When SrMg2Sn2 in P4/nmm (wavelength: 633, thickness: 10) is calculated with r²SCAN+rVV10, the CIELAB yellow-blue coordinate b* is -9, the CIE 1976 a,b chroma is 9, the total solar absorptance of a smooth, flat surface is 48 %, the daylight transmittance at a film thickness of 10 nm is 21 %, the hyperbolic bandwidth is 0.92 eV and the polarised reflectance contrast ΔR at 633 nm is 17 points.

We ran r²SCAN+rVV10, from the Fermi surface on PbPt3Tl2 in P6/mmm and found that its directionally averaged Drude plasma energy is 5.49 eV.

We ran r²SCAN+rVV10 on Ca4Tl3H2 in I4/mmm and found that its crystal density is 6.22 g/cm^3, its formation energy with respect to competing phases is 14 meV per atom, its cohesive energy is 2.87 eV/atom and its DOS(E_F) is 0.48 per eV per atom.

We ran PBEsol, quasi-harmonic to first order on LaRhSi3 in I4mm and found that its average linear thermal expansion coefficient at 300 K (PBEsol) is 8.7 10⁻⁶/K, its linear thermal expansivity α averaged from 300 K to 1000 K using the PBEsol functional is 9.5 10⁻⁶/K, its average Grüneisen parameter at 300 K (PBEsol) is 1.53 and its PBEsol thermal pressure coefficient at 300 K is 3.26 MPa/K.

We ran DFT-r2SCAN on CALYO (CaYAlO4) in I4mm and found that its high-frequency dielectric constant ε_∞ (r2SCAN) is 3.81.

We ran DFT-r2SCAN on Cl13Na7Zn3 in P63 and found that its ΔH_f is -1.8 eV/atom.

We ran r²SCAN+rVV10 on CIrLu in P42/mmc and found that its magnetic moment is 0.0 Bohr magnetons per atom.

We ran the Bethe-Salpeter equation (on r²SCAN's bands) on sodium hexachloropalladate(IV) (Na2PdCl6) in R-3 and found that its S_1 exciton binding energy (BSE) is 1.293 eV, its first bright exciton energy above S_1 is 692 meV, its total oscillator strength of the first bright excitonic transition is 0.22 per nm³ and its singlet–triplet energy gap ΔE_ST is 320.8 meV.

When MgBeSi in P4/nmm is calculated with DFT-PBEsol, the line resistivity at 8 nm linewidth and 300 K (square cross-section) is 44.0 μΩ-cm.

We ran DFT-r2SCAN on LiBF4 in I41/a and found that its calculated E_g (direct) is 9.76 eV.

When epsilon-molybdenum trioxide is calculated with DFT-r2SCAN, the high-frequency relative permittivity is 4.80, the wavenumber of the lowest optical phonon at the Γ point is 91 1/cm and the ω_max(Γ) with LO–TO splitting is 1062 1/cm. In the lab, MoO3 (Pnma) shows an electronic permittivity of 5.31.

We ran DFT-PBEsol on BCFY4 in R-3m (remark: the magnetic order is undecided) and found that its magnetic moment is 0.0 Bohr magnetons per atom.

When PdPt3S4 in Cmmm is calculated with r²SCAN+rVV10, the highest hole effective mass in any crystal direction is 2.63 m_0, the energy separation to the next band at the valence band maximum is 0.05 eV, the closest approach in energy of the next band to the lowest conduction band in the vicinity of the CBM is 1.21 eV, the minimum VB1–VB2 splitting over states near the VBM is 0.01 eV and the averaged effective mass of the heavier carrier type (electron or hole) is 0.91 m_0.

When BeHf8Pd7Sn8 in F-43m is calculated with DFT-r2SCAN, the ΔH_f is -0.6 eV/atom.

When BCl2Ta2 in P-3m1 is calculated with r²SCAN+rVV10, the crystal density is 8.60 g/cm^3, the formation energy with respect to competing phases is 53 meV per atom, the cohesive energy is 6.32 eV/atom and the DOS(E_F) is 0.17 per eV per atom.

When NSr2Tl in Cmcm is calculated with r²SCAN+rVV10, the crystal density is 6.36 g/cm^3, the formation energy with respect to competing phases is -20 meV per atom, the cohesive energy is 3.42 eV/atom and the DOS(E_F) is 0.40 per eV per atom.

We ran DFT-r2SCAN on Ca3Ga4Ge in I4/mcm and found that its calculated band gap is 0.0 eV.

When AlCu2O4Rh in C2/m is calculated with DFT-r2SCAN, the high-frequency relative permittivity is 7.08, the wavenumber of the lowest optical phonon at the Γ point is 94 1/cm, the ω_max(Γ) with LO–TO splitting is 754 1/cm and the average frequency ω_avg of the polar lattice vibrations is 448 1/cm.

We ran DFT-HSE06 on BrN3Sr2U in P21/c and found that its calculated band gap is 2.4 eV.

When TiBe in Pm-3m is calculated with DFT-r2SCAN (remark: metallic, and in good metals electrons carry most of the heat), the Debye-averaged speed of sound is 5.10 km s⁻¹, the fastest elastic wave speed in any crystal direction is 8.84 km s⁻¹, the lowest elastic wave velocity along any direction is 3.50 km s⁻¹, the polycrystalline acoustic impedance is 30.1 MRayl and the Cahill–Watson–Pohl κ_L,min at T = 300 K is 1.36 W m-1 K-1.

We ran DFT-r2SCAN on BaTe3 in P-421m and found that its high-frequency dielectric constant ε_∞ (r2SCAN) is 11.27.

When LuZn2Zr in Fm-3m is calculated with DFT-r2SCAN, the largest local moment is 0.36 μ_B, the volume magnetization μ_0M is 0.00 T, the Fermi-level spin polarization magnitude is 0.0 % and the energetic preference for ferromagnetism over the lowest-lying alternative ordering is -7 meV per magnetic atom.

We ran r²SCAN+rVV10 on BiIMg2 in P-3m1 and found that its electron band mass is 0.36 m_0.

When Ba7PbCl16 in Pmmm is calculated with DFT-HSE06, the calculated band gap is 5.5 eV.